DFT results

According to PBEsol, HfZrMoRh (P4mm) has a Debye temperature Θ$_D$ from the average sound velocity of 295.1 K.